Computed values

| formula | symmetry | system | theory | remark | result | experimental value |
|---|---|---|---|---|---|---|
| ordered Ga₀.₅Al₀.₅Sb | No. 26 | - | DFT-PBE | - | calculated band-gap energy 0.35 eV | - |
| ZnSnAs₂ (zinc tin arsenide) | No. 160 | neutral As-on-Zn antisite, supercell size: 28 atoms | DFT (r2SCAN) | - | mean density of states in a window of roughly ±0.4 eV centred on E_F 0.190 states/eV per atom | - |
| α-aluminum oxide(0001) surface | No. 167 | 6.5 Å thick film | HSE06@PBE | - | calculated min. direct gap 6.871 eV | bulk Al2O3 (α, R-3c): band gap 8.8 eV (direct) |
| PbZnS₂(010) surface | No. 8 | 7.6 Å thick film | PW91 | doubtful: the cells may differ in a second way, such as a distortion that only some of them made, so their differences needn't come from the stated change | E_vac − E_CBM 3.23 eV | - |